DFT results

Q: What does r²SCAN give for Li4NbO4 in P2/c (wavelength: 633, thickness: 10)?
A: The least plasma energy over polarisations is 0.86 eV, the ratio of the second-greatest to the greatest of the three principal plasma energies is 0.97, the width of the clear window above the lowest plasmon is 2.98 eV, the reflectance at 633 nm is 8 %, the plasmonic quality −ε1/ε2 at 633 nm is 0.00 and the lightness L* is 23.

Task: estimate the r²SCAN result for Hf₄CN₃ in Pm3̄m, #221.
Answer: least plasma energy over polarisations 7.52 eV, ratio of the second-greatest to the greatest of the three principal plasma energies 1, share of sunlight that a flat surface absorbs 19 %, transmittance of daylight through a film 10 nm thick 68 %, plasmonic quality −ε1/ε2 at 532 nm 3.09 and reflectance at 532 nm 81 %

Task: estimate the r²SCAN result for In₃W₅O₁₅ in P4/mbm, #127.
Answer: least plasma energy over polarisations 3.12 eV, ratio of the second-greatest to the greatest of the three principal plasma energies 0.66, share of sunlight that a flat surface absorbs 61 %, transmittance of daylight through a film 10 nm thick 79 %, plasmonic quality −ε1/ε2 at 633 nm 0.00 and reflectance at 633 nm 11 %

Task: estimate the r2SCAN+rVV10 result for Bi₂Hg₄TaF₁₂ in P1, #1.
Answer: least plasma energy over polarisations 0.00 eV, ratio of the second-greatest to the greatest of the three principal plasma energies 0.59, share of sunlight that a flat surface absorbs 54 %, transmittance of daylight through a film 10 nm thick 81 %, plasmonic quality −ε1/ε2 at 633 nm 0.82 and reflectance at 633 nm 50 %